PBEsol run on SrBeTiPb2 [P4/nmm], +0.75% biaxial strain in the (001) plane finished: spin polarization near the Fermi level = -8.22 %